{"formula": "Pd2CuNiIn4Bi2", "sg": "P3m1, no. 156", "case": "SL with (m, n) = (1, 1)", "xc": "PBEsol", "density of states N(E) averaged over approximately EF ± 0.4 eV [states/eV per atom]": 0.426}